- Ti2TaGa2C2 [P-3m1]: r2SCAN formation energy from the elements -0.72 eV per atom
- tetragonal In1 La2 Pt2 [P4/mbm]: r2SCAN+rVV10 net magnetic moment μ 0.00 μB/atom
- trigonal Bi4 Pt3 Rh3 Sn2 [P3̄m1]: r2SCAN+rVV10 compression modulus 135 GPa
- triclinic Ca6 I10 Pt1 [P1̄]: r2SCAN+rVV10 net magnetic moment μ 0.00 μB/atom
- Tl2MgB4O10 [P21/c], (011) surface: r2SCAN surface formation energy 1.10 J/m^2
- orthorhombic Cu4 S1 Te5 [Pmmn]: r2SCAN shear modulus G 14 GPa, modulus of elasticity in tension 40 GPa
- monoclinic Ni5 Pt3 [P2/m]: r2SCAN compression modulus 215 GPa
- orthorhombic F12 Hg1 Li2 Sn2 [Cmm2]: r2SCAN+rVV10 formation energy from the elements -2.64 eV per atom